Calculated properties

A Hf atom (in C3H9HfO3; bonded to 3 O, and to 2 O of the surface) of the adsorbed product of the step O-H* + Hf(OMe)4 → O-Hf(OMe)3* + MeOH on hydroxylated monoclinic HfO2(-111), with 2.3 terminal OH and 2.3 bridging OH per nm² (coverage 0.76 per nm²) was studied in PBEsol ΔSCF on r2SCAN+rVV10 geometries (remark: its lab check passed, but had no case like this; the product may have lower forms; less sure for a transition metal in a compound), where its Hf 4f7/2 binding energy shift relative to the substrate peak equals 0.01 eV.